Simulation summary

r²SCAN gives NiPd2Sn4 [R-3m, #166] a net magnetic moment of 0.0 μB/atom.
r2SCAN+rVV10 gives the (01-12) Sr8PtN4 surface [R-3m, #166] a surface energy of 0.6 J/m2.
r2SCAN, from the optical spectrum gives Cr23C6-type Ni20Al3B6 a plasma energy of the free electrons of 2.97 eV.
Boltzmann equation in r2SCAN gives Ti5Al2CN2 [R3m, #160] (temperature: 300, grain: 20) (remark: without scattering by electrons; metallic, and in good metals electrons carry most of the heat; the lattice part leaves out scattering by electrons, so may be too high) a mean lattice thermal conductivity at 300 K by the Boltzmann equation in r2SCAN of 30.74 W/(m K), a lattice thermal conductivity in its worst direction at 300 K by the Boltzmann equation in r2SCAN of 14.96 W/(m K), a ratio of the best direction's lattice thermal conductivity to the worst's at 300 K by the Boltzmann equation in r2SCAN of 2.58 and a mean lattice thermal conductivity in r2SCAN at 300 K in grains of 20 nm of 9.91 W/(m K).